First-principles data

hexagonal NbSe2 [P63/mmc], sheet, 3 layers by LDA (VWN) → density of states within about 0.2 eV of the Fermi level 0.870 states/eV per atom